DFT results

[MACE-MPA-0 (machine-learned potential)] L12 PdFe3 (space group Pm-3m) (remark: without LO-TO splitting): highest phonon wavenumber at q = 0 (without LO–TO splitting) = 195 cm^-1